Computed values

substrate-free Hf0.5Zr0.5O2 film 8 cation layers thick, cut parallel to the (110) plane of the monoclinic P21/c crystal, Hf and Zr in alternate planes, with 3 × (O replaced by NH) on each face per 38 Å² cell / r2SCAN+rVV10 (remark: not checked against measurements) / mean bond length of NH bound to 3 cations (at the surface): 2.23 Å / mean Bader charge of NH bound to 3 cations (at the surface): -1.21 e / mean bond length of NH2 bound to 2 cations (at the surface): 2.31 Å / mean Bader charge of NH2 bound to 2 cations (at the surface): -0.65 e / mean bond length of O bound to 3 cations (at the surface): 2.13 Å / mean Bader charge of O bound to 3 cations (at the surface): -1.33 e
freestanding HfO2 membrane with (100) faces and 8 cation layers, derived from the tetragonal P42/nmc polymorph, indexed on a 3.6 × 3.6 × 5.2 Å cell, with 3 × (O replaced by NH) on each face per 37 Å² cell / r2SCAN+rVV10 (remark: not checked against measurements; it may have no barrier to the lower form; only metastable) / mean bond length of NH bound to 3 cations (at the surface): 2.24 Å / mean Bader charge of NH bound to 3 cations (at the surface): -1.23 e / mean bond length of NH2 bound to 2 cations (at the surface): 2.36 Å / mean Bader charge of NH2 bound to 2 cations (at the surface): -0.66 e / mean bond length of O bound to 3 cations (at the surface): 2.13 Å / mean Bader charge of O bound to 3 cations (at the surface): -1.34 e